Simulation summary

Q: What does DFT (r2SCAN) give for roterbärite (BiCuPdSe3)?
A: The mean Bader charge (Bi) is 1.02 e, the mean Bader charge (Cu) is 0.44 e, the mean Bader charge (Pd) is 0.11 e and the mean Bader charge (Se) is -0.52 e.

Task: estimate the r2SCAN+rVV10 result for Rb3PaSn2Te6 in C2/m.
Answer: mean Bader charge (Rb) 0.77 e, mean Bader charge (Pa) 1.91 e, mean Bader charge (Sn) 0.77 e and mean Bader charge (Te) -0.96 e

Task: estimate the DFT (r2SCAN) result for Sc3PdAl3Si2 in P-62m.
Answer: mean Bader charge (Sc) 1.50 e, mean Bader charge (Pd) -3.37 e, mean Bader charge (Al) 1.35 e and mean Bader charge (Si) -2.59 e

Q: What does r2SCAN+rVV10 give for C18H8F6N2 in P21/c?
A: The mean Bader charge (C) is 0.32 e, the mean Bader charge (H) is 0.10 e, the mean Bader charge (N) is -1.23 e and the mean Bader charge (F) is -0.68 e.

Task: estimate the r2SCAN+rVV10 result for DyNpPo4 in Imm2.
Answer: mean Bader charge (Dy) 1.65 e, mean Bader charge (Np) 1.50 e and mean Bader charge (Po) -0.79 e

Q: What does DFT (r2SCAN) give for NaAgZrSe3 in P21/m?
A: The mean Bader charge (Na) is 0.88 e, the mean Bader charge (Ag) is 0.14 e, the mean Bader charge (Zr) is 2.04 e and the mean Bader charge (Se) is -1.02 e.

Q: What does r2SCAN+rVV10 give for Ba4RuCuZn2 in P-6m2?
A: The mean Bader charge (Ba) is 0.76 e, the mean Bader charge (Ru) is -1.23 e, the mean Bader charge (Cu) is -0.82 e and the mean Bader charge (Zn) is -0.50 e.

Task: estimate the DFT (r2SCAN) result for Ba2BiRuO6 in P63/mmc.
Answer: mean Bader charge (Ba) 1.63 e, mean Bader charge (Bi) 1.98 e, mean Bader charge (Ru) 2.01 e and mean Bader charge (O) -1.21 e

Q: What does DFT (r2SCAN) give for YPd4In2Ga in R-3m?
A: The mean Bader charge (Y) is 1.74 e, the mean Bader charge (Pd) is -0.76 e, the mean Bader charge (In) is 0.39 e and the mean Bader charge (Ga) is 0.53 e.

Q: What does DFT (r2SCAN) give for IrPdGe2 in Pmn21?
A: The mean Bader charge (Ir) is -0.68 e, the mean Bader charge (Pd) is -0.33 e and the mean Bader charge (Ge) is 0.51 e.

Task: estimate the DFT (r2SCAN) result for K2CuRhCl6 in Fm-3m.
Answer: mean Bader charge (K) 0.89 e, mean Bader charge (Cu) 0.86 e, mean Bader charge (Rh) 0.96 e and mean Bader charge (Cl) -0.60 e

Q: What does DFT (r2SCAN) give for RbH2PO4·H2O in P21/c?
A: The mean Bader charge (Rb) is 0.91 e, the mean Bader charge (H) is 0.64 e, the mean Bader charge (P) is 3.86 e and the mean Bader charge (O) is -1.46 e.

Task: estimate the DFT (r2SCAN) result for Gd4RhIn in F-43m.
Answer: mean Bader charge (Gd) 0.92 e, mean Bader charge (Rh) -2.29 e and mean Bader charge (In) -1.40 e

Task: estimate the DFT (r2SCAN) result for PbScO2F in P4mm.
Answer: mean Bader charge (Pb) 1.36 e, mean Bader charge (Sc) 2.13 e, mean Bader charge (O) -1.33 e and mean Bader charge (F) -0.83 e

Q: What does DFT (r2SCAN) give for Ba2SrCa3 in Cmmm?
A: The mean Bader charge (Ba) is 0.58 e, the mean Bader charge (Sr) is 0.72 e and the mean Bader charge (Ca) is -0.63 e.

Q: What does DFT (r2SCAN) give for SrY4S5 in C2/m?
A: The mean Bader charge (Sr) is 1.41 e, the mean Bader charge (Y) is 1.75 e and the mean Bader charge (S) is -1.68 e.

Q: What does DFT (r2SCAN) give for SrMg3Ir2 in P6/mmm?
A: The mean Bader charge (Sr) is 1.33 e, the mean Bader charge (Mg) is 1.44 e and the mean Bader charge (Ir) is -2.82 e.

Task: estimate the r2SCAN+rVV10 result for SbN2H6F5 in Pnma.
Answer: mean Bader charge (Sb) 2.23 e, mean Bader charge (N) -0.83 e, mean Bader charge (H) 0.55 e and mean Bader charge (F) -0.78 e

Task: estimate the DFT (r2SCAN) result for TiWCrMn in F-43m.
Answer: mean Bader charge (Ti) 1.26 e, mean Bader charge (W) -0.62 e, mean Bader charge (Cr) -0.08 e and mean Bader charge (Mn) -0.56 e

Task: estimate the DFT (r2SCAN) result for Sc3Pt4In in R-3m.
Answer: mean Bader charge (Sc) 1.69 e, mean Bader charge (Pt) -1.42 e and mean Bader charge (In) 0.60 e

Q: What does DFT (r2SCAN) give for YbCu4Cd in F-43m?
A: The mean Bader charge (Yb) is 1.36 e, the mean Bader charge (Cu) is -0.32 e and the mean Bader charge (Cd) is -0.06 e.

Q: What does DFT (r2SCAN) give for BaSrAu2 in Amm2?
A: The mean Bader charge (Ba) is 1.21 e, the mean Bader charge (Sr) is 1.35 e and the mean Bader charge (Au) is -1.28 e.

Task: estimate the DFT (r2SCAN) result for Y4Ir2Au in R-3m.
Answer: mean Bader charge (Y) 1.62 e, mean Bader charge (Ir) -2.48 e and mean Bader charge (Au) -1.52 e

Q: What does DFT (r2SCAN) give for Ca3Au9In2 in Immm?
A: The mean Bader charge (Ca) is 1.48 e, the mean Bader charge (Au) is -0.65 e and the mean Bader charge (In) is 0.69 e.

Task: estimate the r2SCAN+U result for CuNi2IrO6 in P1.
Answer: mean Bader charge (Cu) 1.26 e, mean Bader charge (Ni) 1.38 e, mean Bader charge (Ir) 2.16 e and mean Bader charge (O) -1.03 e

Q: What does DFT (r2SCAN) give for YMnIrSi2 in I-4m2?
A: The mean Bader charge (Y) is 1.72 e, the mean Bader charge (Mn) is 0.53 e, the mean Bader charge (Ir) is -1.82 e and the mean Bader charge (Si) is -0.22 e.

Task: estimate the DFT (r2SCAN) result for Zr2IrZn6 in P-3m1.
Answer: mean Bader charge (Zr) 1.52 e, mean Bader charge (Ir) -1.47 e and mean Bader charge (Zn) -0.26 e

Task: estimate the r2SCAN+rVV10 result for Sr2Rh3PtBi4 in P-4m2.
Answer: mean Bader charge (Sr) 1.43 e, mean Bader charge (Rh) -0.76 e, mean Bader charge (Pt) -0.96 e and mean Bader charge (Bi) 0.10 e

Q: What does DFT (r2SCAN) give for Mo2Pd5Pt5 in C2/m?
A: The mean Bader charge (Mo) is 1.23 e, the mean Bader charge (Pd) is -0.08 e and the mean Bader charge (Pt) is -0.41 e.

Q: What does r2SCAN+rVV10 give for BaLa2Se4 in Cmcm?
A: The mean Bader charge (Ba) is 1.47 e, the mean Bader charge (La) is 1.85 e and the mean Bader charge (Se) is -1.29 e.

Q: What does DFT (r2SCAN) give for KSrPtO3 in C2/m?
A: The mean Bader charge (K) is 0.83 e, the mean Bader charge (Sr) is 1.59 e, the mean Bader charge (Pt) is 1.04 e and the mean Bader charge (O) is -1.15 e.

Q: What does DFT (r2SCAN) give for V3Rh5 in Cmmm?
A: The mean Bader charge (V) is 1.17 e and the mean Bader charge (Rh) is -0.70 e.